DFT results

Calculations on orthorhombic CsRu$_{2}$AsP [Cmcm, #63] with LAK (remark: doubtful: it includes the strain energy of another functional's geometry) yield a ΔH$_{mix}$ relative to CsRu$_{2}$As$_{2}$ (I4/mmm) and CsRu$_{2}$P$_{2}$ (I4/mmm) of -6.898 meV per atom.